First-principles data

| formula | case | theory | remark | IR intensity per cell summed over both in-plane directions [km/mol] |
|---|---|---|---|---|
| clean Si(001)-(2×1) surface | band of the symmetric Si-H stretch of SiH2 bonded to C and Ge (one mode per cell) at the reacting site after the step SiH3CH3(g) → SiH2CH3* + H* (at neighbouring atoms of two dimers in one row (bare Ge and bare Ge)), A$_{cell}$ = 2.4 nm² | DFT (PBEsol) | not checked against measurements; the product may have lower forms; rough, from few k-points | 21 |
| amorphous SiO$_{2}$ slab bearing 4.1 OH per square nanometer of surface | band of the antisymmetric C-H stretch of CH3 bonded to C (2 modes per cell) at the reacting site after the step O-H* + Si(nPr)Cl3 → O-Si(nPr)Cl2* + HCl, A$_{cell}$ = 1.5 nm² | DFT (PBEsol) | not checked against measurements; one small patch, and a learned potential made the glass; the product may have lower forms; rough, from few k-points | 28 |